Q: What does r2SCAN ΔSCF on r2SCAN+rVV10 geometries give for a C atom (in C4H10AlO4; bonded to 3 H and O) of the adsorbed product of the step O-AlMe(OiPr)* + O3 → O-Al(OiPr)(OOOMe)* (earlier: AlMe2(OiPr) monomer binds at O-H and loses Me as CH4) on surface-hydroxylated (0001) α-Al<sub>2</sub>O<sub>3</sub> (areal density of bridging OH = 15.3 nm⁻²) (coverage 0.73 per nm²) (remark: not checked against measurements; the product may have lower forms)?
A: The C 1s XPS chemical shift vs. gas-phase DMAI (its C bonded to 3 H and Al) is 1.38 eV, the initial-state part of the C 1s shift (relative to C bonded to 3 H and Al in gaseous AlMe2(OiPr)) is 1.71 eV and the core-hole screening (final-state) term of the C 1s binding energy shift w.r.t. C with 3 H and one Al neighbors in gas-phase DMAI is -0.33 eV.

Task: estimate the HSE06 ΔSCF on r2SCAN geometries result for the carbon-lithium pair (C<sub>O</sub>–Li<sub>Ga</sub>) in monoclinic Ga<sub>2</sub>O<sub>3</sub> (charge +2, on the O site with 3 Ga at 1.84 to 1.94 Å, the O site with 4 Ga at 1.87 to 2.07 Å and the Ga site with 6 O at 1.94 to 2.08 Å, atom: C with 2 O at 1.29 to 1.30 Å, 1 Ga at 2.12 Å and 1 Li at 2.39 Å, part of the defect) (remark: such values missed their lab check).
Answer: C 1s core-level binding energy shift relative to interstitial C in charge state +4 -3.30 eV

Q: What does PBEsol ΔSCF on r2SCAN+rVV10 geometries give for a C atom (in a molecule with no bond to the surface; bonded to O and 3 C) of intact adsorbed tBuOH on α-cristobalite SiO<sub>2</sub> (101) with silanol number α<sub>OH</sub> = 4.9 nm⁻² (single silanols) (coverage 0.61 per nm²) (remark: not checked against measurements)?
A: The core-level C 1s binding-energy shift (relative to C bonded to O and 3 C in gaseous tBuOH) is 0.23 eV.

Q: What does r2SCAN ΔSCF on r2SCAN+rVV10 geometries give for a C atom (bonded to 3 H and C; 2.1 Å above the adsorbate-free surface's top heavy atom; one of 2 alike) of intact adsorbed SiH3(NiPr2) on clean (-111) face of HfO<sub>2</sub> in the monoclinic phase (coverage 0.76 per nm²) (remark: not checked against measurements; at best metastable, as a reacted form is lower)?
A: The C 1s binding energy minus that of C bonded to 3 H and C in gaseous SiH<sub>3</sub>(NiPr<sub>2</sub>) is -0.33 eV, the initial-state C 1s CLS vs. C with 3 H and one C as nearest neighbors in SiH<sub>3</sub>(NiPr<sub>2</sub>) vapor is 0.81 eV and the core-hole screening contribution to the C 1s binding energy shift with respect to C bound to 3 H and another C in gaseous SiH<sub>3</sub>(NiPr<sub>2</sub>) is -1.14 eV.

Task: estimate the PBEsol ΔSCF on r2SCAN+rVV10 geometries result for a C atom (in C12H30N4W; bonded to 3 H and C; one of 6 alike) of reacted W(NtBu)2(NMe2)2 (split into C10H24N3W (on N and Ta) and C2H6N (on Ta)) on TaN(100) (cubic, clean, distorted) (coverage 0.65 per nm²) (remark: not checked against measurements; the thin slab distorts; the surface is metastable, as it has a lower form; the slab is probably too thin, so it may be 0.4 eV off; other products may be lower; the hole is probably overscreened in this small cell).
Answer: core-level C 1s binding-energy shift (relative to C bonded to 3 H and C in gaseous W(NtBu)2(NMe2)2, after adding the adsorbate-free surface's work function) -1.07 eV

Q: What does RPBE ΔSCF on r2SCAN+rVV10 geometries give for a C atom (in CH3; bonded to 3 H, and to 3 Ta of the surface) of reacted AlMe3 (split into C2H5Al (on Ta), H (on Ta) and CH3 (on Ta)) on adsorbate-free Ta(110) (coverage 0.81 per nm²) (remark: not checked against measurements; other products may be lower)?
A: The C 1s CLS (reference: C bonded to 3 H and Al in TMAl gas, WF of the adsorbate-free surface added) is -0.61 eV.

Q: What does r2SCAN ΔSCF on HSE06 geometries give for a C atom (bonded to 1 C at 1.65 Å and 3 Si at 1.92 to 1.94 Å; bonded to the added C; 7.0 Å into the 4H-SiC from the other interface) at C on Si's site (charge 0; 6.8 Å into the 4H-SiC from the interface) in a stack of SiO<sub>2</sub> (nitrided) on SiC (4H polytype, (11-20) plane) (remark: atoms' shifts narrowly missed their lab check; one small model of the interface)?
A: The C 1s binding energy shift with respect to the average in the interior of defect-free 4H-SiC is 0.60 eV.

Q: What does r2SCAN ΔSCF on r2SCAN+rVV10 geometries give for a C atom (in C4H10AlO; bonded to 3 H and C; one of 2 alike) of the adsorbed product of the step O-H* + AlMe2(OiPr) → O-AlMe(OiPr)* + CH4 on amorphous Ta2O5 with 4.7 OH per nm² (coverage 0.79 per nm²) (remark: not checked against measurements; one small patch, and a learned potential made the glass; the surface is metastable, as it has a lower form; the product may have lower forms)?
A: The C 1s binding energy shift relative to C bonded to 3 H and C in gas-phase AlMe2(OiPr) is -0.97 eV, the initial-state part of the C 1s shift (relative to C bonded to 3 H and C in gaseous AlMe2(OiPr)) is -0.27 eV and the screening contribution to the C 1s CLS vs. C bonded to 3 H and C in gas-phase Me2AlOiPr is -0.70 eV.

Task: estimate the HSE06 ΔSCF on r2SCAN+rVV10 geometries result for a C atom (bonded to 3 H and Si; one of 3 alike) of intact adsorbed SiMe3(OH) on clean Si(100)-p(2×2) surface with asymmetric dimers (coverage 0.85 per nm²) (remark: not checked against measurements; at best metastable, as a reacted form is lower).
Answer: core-level C 1s binding-energy shift (relative to C bonded to 3 H and Si in gaseous SiMe3(OH)) -0.10 eV

Task: estimate the PBEsol ΔSCF on r2SCAN+rVV10 geometries result for a C atom (bonded to O and Co; one of 2 alike) of intact adsorbed dicobalt hexacarbonyl tert-butylacetylene on clean C54-TiSi<sub>2</sub>(001) (coverage 0.64 per nm²) (remark: not checked against measurements; the thin slab distorts; the surface is metastable, as it has a lower form; partly dissociated, with a bond stretched by over 18%).
Answer: core-level C 1s binding-energy shift (relative to C bonded to O and Co in gaseous CCTBA, a mean over 6 such atoms, after adding the adsorbate-free surface's work function) -3.23 eV

Q: What does PBEsol ΔSCF on r2SCAN+rVV10 geometries give for a C atom (in C2H6N; bonded to 3 H and N; one of 2 alike) of the adsorbed product of the step Sn(NMe2)4 → Sn(NMe2)3* + NMe2* on clean TiN(100) slab (coverage 0.86 per nm²) (remark: not checked against measurements; the product may have lower forms; the hole is probably overscreened in this small cell)?
A: The C 1s BE shift vs. C bonded to 3 H and N in Sn(NMe2)4(g) (WF of adsorbate-free surface added) is -2.02 eV.

Task: estimate the r2SCAN ΔSCF on r2SCAN+rVV10 geometries result for a C atom (bonded to 3 H and C) of intact adsorbed acetic acid on In<sub>2</sub>O<sub>3</sub>(111) (bixbyite, clean surface) (coverage 0.56 per nm²) (remark: not checked against measurements; at best metastable, as a reacted form is lower).
Answer: C 1s binding energy minus that of C bonded to 3 H and C in gaseous AcOH -2.43 eV, initial-state C 1s CLS vs. C with 3 H and one C as nearest neighbors in AcOH vapor -1.03 eV and core-hole screening contribution to the C 1s binding energy shift with respect to C bound to 3 H and another C in gaseous AcOH -1.40 eV

Task: estimate the HSE06 ΔSCF on r2SCAN+rVV10 geometries result for a C atom (bonded to 3 H and N; C-N 1.48 Å; one of 2 alike) of intact adsorbed Hf(NEtMe)4 on amorphous InGaZnO<sub>4</sub> surface with OH at an areal density of 6.9 nm⁻² (coverage 0.43 per nm²) (remark: not checked against measurements; one small patch, and a learned potential made the glass; the surface is metastable, as it has a lower form; at best metastable, as a reacted form is lower).
Answer: C 1s core-level shift (CLS) vs. C bonded to 3 H and N in gas-phase TEMAH, averaged over 4 such atoms -0.27 eV

Q: What does r2SCAN ΔSCF on r2SCAN+rVV10 geometries give for a C atom (bonded to 2 H, C and S) of intact adsorbed BuSH on bare monoclinic ZrO2(-111) (coverage 0.75 per nm²) (remark: not checked against measurements; at best metastable, as a reacted form is lower)?
A: The core-level C 1s binding-energy shift (relative to C bonded to 2 H, C and S in gaseous BuSH) is -0.58 eV, the initial-state part of the C 1s shift (relative to C bonded to 2 H, C and S in gaseous BuSH) is 0.78 eV and the final-state (screening) part of the C 1s shift (relative to C bonded to 2 H, C and S in gaseous BuSH) is -1.36 eV.

Q: What does HSE06 ΔSCF on r2SCAN+rVV10 geometries give for a C atom (bonded to 3 H and C; C-C 1.49 Å) of intact adsorbed acetylacetone (enol) on fluorinated (101) surface of anatase TiO<sub>2</sub> carrying 5.2 terminal (singly bonded) and 5.2 bridging F per nm² (coverage 0.86 per nm²) (remark: not checked against measurements; a bond of the surface opens)?
A: The ΔE<sub>B</sub>(C 1s) relative to C bound to 3 H and C (non-H neighbor at 1.50 Å) in the free Hacac molecule is 0.77 eV.

Q: What does RPBE ΔSCF on r2SCAN+rVV10 geometries give for a C atom (bonded to 3 H and C; one of 3 alike) of intact adsorbed tBuNH2 on bare Cu(111) (coverage 1.14 per nm²) (remark: not checked against measurements; the hole is probably overscreened in this small cell)?
A: The core-level C 1s binding-energy shift (relative to C bonded to 3 H and C in gaseous tBuNH2, after adding the adsorbate-free surface's work function) is -0.78 eV.

Q: What does PBEsol ΔSCF on r2SCAN+rVV10 geometries give for a C atom (bonded to H and 2 O, and to O of the surface) of intact adsorbed HCOOH on clean wurtzite ZnO(10-10) (coverage 0.75 per nm²) (remark: not checked against measurements; at best metastable, as a reacted form is lower)?
A: The C 1s BE relative to that of C coordinated to H and 2 O in HCOOH vapor is -1.81 eV.

Task: estimate the r2SCAN ΔSCF result for a substitutional platinum impurity in cubic diamond (C) (charge 0, atom: C with 3 C at 1.43 to 1.53 Å and 1 Pt at 1.84 Å, 1.8 Å from the defect) (remark: such values missed their lab check; the ground state's spin is unsure; one k-point can split like atoms by about 0.3 eV).
Answer: C 1s XPS chemical shift relative to the defect-free host -2.02 eV, initial-state C 1s binding-energy shift with respect to the pristine crystal -1.47 eV and final-state term of the C 1s CLS (referenced to the defect-free bulk) -0.55 eV

Task: estimate the PBEsol ΔSCF on r2SCAN+rVV10 geometries result for a C atom (bonded to H, O and 2 C) of intact adsorbed AlMe2(OiPr) on bare Ge(100), with buckled dimers (p(2×2)) (coverage 0.78 per nm²) (remark: not checked against measurements).
Answer: shift in carbon 1s binding energy from that of carbon bonded to H, O and 2 C in an isolated AlMe2(OiPr) molecule -0.74 eV

Task: estimate the r2SCAN ΔSCF on r2SCAN+rVV10 geometries result for a C atom (in C12H33HfN4, which has no bond to the surface; bonded to 3 H and C; one of 4 alike) of reacted Hf(NEtMe)4 (turned into C12H33HfN4 (with H from the slab, with no bond to the surface)) on Ru(0001) surface with a monolayer of hydrogen adsorbed at fcc hollow sites (coverage 0.63 per nm²) (remark: not checked against measurements; other products may be lower; the hole is probably overscreened in this small cell).
Answer: core-level C 1s binding-energy shift (relative to C bonded to 3 H and C in gaseous Hf(NEtMe)4, after adding the adsorbate-free surface's work function) 0.36 eV and final-state (screening) part of the C 1s shift (relative to C bonded to 3 H and C in gaseous Hf(NEtMe)4, after adding the adsorbate-free surface's work function) -1.48 eV

Task: estimate the all-electron r2SCAN ΔSCF on r2SCAN+rVV10 geometries result for a C atom (bonded to 3 H and P; one of 3 alike) of gaseous trimethylphosphine (PMe3) (isolated molecule).
Answer: C 1s chemical shift referenced to the carbon atom bonded to 4 H in the free CH<sub>4</sub> molecule -0.56 eV

Task: estimate the r2SCAN ΔSCF on r2SCAN+rVV10 geometries result for a C atom (in C2H6N; bonded to 3 H and N; one of 2 alike) of the adsorbed product of the step Ta(NMe2)5 → Ta(NMe2)4* + NMe2* on adsorbate-free W(110) (coverage 0.88 per nm²) (remark: not checked against measurements; the product may have lower forms).
Answer: C 1s binding energy plus the adsorbate-free surface's work function, minus the 1s binding energy of C bonded to 3 H and N in gas-phase Ta(NMe2)5 -0.18 eV, initial-state part of the C 1s shift (relative to C bonded to 3 H and N in gaseous Ta(NMe2)5, after adding the adsorbate-free surface's work function) 2.10 eV and final-state (screening) part of the C 1s shift (relative to C bonded to 3 H and N in gaseous Ta(NMe2)5, after adding the adsorbate-free surface's work function) -2.28 eV

Task: estimate the r2SCAN ΔSCF on r2SCAN+rVV10 geometries result for a C atom (bonded to 2 H and 2 C; one of 2 alike) of intact adsorbed (benzene)(1,3-cyclohexadiene)ruthenium on adsorbate-free Mo(110) (coverage 0.89 per nm²) (remark: not checked against measurements; partly dissociated, with a bond stretched by over 18%).
Answer: core-level C 1s binding-energy shift (relative to C bonded to 2 H and 2 C in gaseous Ru(C6H6)(chd), after adding the adsorbate-free surface's work function) -0.12 eV, initial-state part of the C 1s shift (relative to C bonded to 2 H and 2 C in gaseous Ru(C6H6)(chd), after adding the adsorbate-free surface's work function) 1.85 eV and final-state (screening) part of the C 1s shift (relative to C bonded to 2 H and 2 C in gaseous Ru(C6H6)(chd), after adding the adsorbate-free surface's work function) -1.97 eV

Task: estimate the r2SCAN ΔSCF on r2SCAN+rVV10 geometries result for a C atom (in CH3; bonded to 3 H, and to Si of the surface) of reacted AlMe2Cl (split into CH3AlCl (on Ge and Si) and CH3 (on Si)) on p(2×2) asymmetric-dimer phase of clean Si<sub>0.5</sub>Ge<sub>0.5</sub>(100) (coverage 0.82 per nm²) (remark: not checked against measurements; one random arrangement of the alloy; other products may be lower).
Answer: C 1s core-level shift (CLS) referenced to C coordinated by 3 H and Al in the free AlMe2Cl molecule -1.06 eV, initial-state C 1s CLS vs. C bonded to 3 H and Al in gas-phase AlMe2Cl 0.95 eV and final-state relaxation contribution to the C 1s BE shift with respect to the C atom bonded to 3 H and Al in the gas-phase dimethylaluminum chloride molecule -2.01 eV